{"formula": "Rh3PtAl4", "sg": "P4/mmm", "xc": "rev-vdW-DF2", "density of states N(E) averaged over approximately E_F ± 0.4 eV [states/eV per atom]": 0.319}